Calculated properties

[DFT-HSE06] CaTi2O4-type Fe3O4, vanadium substituting for Fe (site 1 of 2), site fraction 1/18 (remark: not the ground state): net magnetic moment of the simulation cell (spin only) = 81 μ_B, largest single-site spin moment (m_max) = 4.128 μ_B
[r2SCAN+rVV10] HfSiO4 (I41/amd), Ru substituting for Hf (Ru_Hf), site fraction 1/8: net magnetic moment of the simulation cell (spin only) = 4 μ_B, largest single-site spin moment (m_max) = 2.605 μ_B
[DFT (LDA)] VCuK2S4 (Fddd), As substituting for S (As_S), site fraction 1/16: net magnetic moment of the simulation cell (spin only) = 0.997 μ_B, largest single-site spin moment (m_max) = 0.194 μ_B
[DFT-r2SCAN] CrLiCs2I6 (P-3m1), S substituting for I (S_I), site fraction 1/18: net magnetic moment of the simulation cell (spin only) = 8 μ_B, largest single-site spin moment (m_max) = 3.192 μ_B
[DFT-r2SCAN] AlCl3, Sn substituting for Al (Sn_Al) in a sheet, site fraction 1/8: net magnetic moment of the simulation cell (spin only) = 1 μ_B, largest single-site spin moment (m_max) = 0.307 μ_B
[r2SCAN+rVV10] FeSr4SbO8 (Cmmm), neutral vacant O site (Va_O) (next to 1 Fe), 28 atoms/cell (remark: not the ground state): net magnetic moment of the simulation cell (spin only) = 8 μ_B, largest single-site spin moment (m_max) = 3.680 μ_B
[vdW-DF2] kesterite-type ZnCu2GeS4, Te substituting for Cu (Te_Cu) (site 2 of 2), site fraction 1/8: net magnetic moment of the simulation cell (spin only) = 0.996 μ_B, largest single-site spin moment (m_max) = 0.313 μ_B
[DFT-PBEsol] CuLi3Cl4 (R3m), Te substituting for Cl (Te_Cl) (site 4 of 4), site fraction 1/16 (remark: doubtful: the moment doesn't fit the electron count, so bands are partly filled on this k-mesh): net magnetic moment of the simulation cell (spin only) = 0.778 μ_B, largest single-site spin moment (m_max) = 0.190 μ_B
[BEEF-vdW] Ga6N2P3As (P3m1), Se substituting for As (Se_As), site fraction 1/4 (remark: doubtful: the moment doesn't fit the electron count, so bands are partly filled on this k-mesh): net magnetic moment of the simulation cell (spin only) = 0.555 μ_B, largest single-site spin moment (m_max) = 0.038 μ_B
[DFT-PBEsol] AlSc4YN6 (Cm), neutral vacant Sc site (Va_Sc) (site 4 of 4), 24 atoms/cell (remark: doubtful: the moment doesn't fit the electron count, so bands are partly filled on this k-mesh): net magnetic moment of the simulation cell (spin only) = 1.555 μ_B, largest single-site spin moment (m_max) = 0.284 μ_B
[optB88-vdW] ordered SrSe0.8Te0.2 (I4/m), Sb substituting for Se (Sb_Se), site fraction 1/16: net magnetic moment of the simulation cell (spin only) = 0.998 μ_B
[PBEsol+SOC] delafossite CuAlO2 (R-3m), Ta substituting for Cu, 25% Ta (remark: doubtful: the moment doesn't fit the electron count, so bands are partly filled on this k-mesh): net magnetic moment of the simulation cell (spin only) = 1.271 μ_B, largest single-site spin moment (m_max) = 0.530 μ_B, maximum on-site orbital magnetic moment (absolute value) = 0.041 μ_B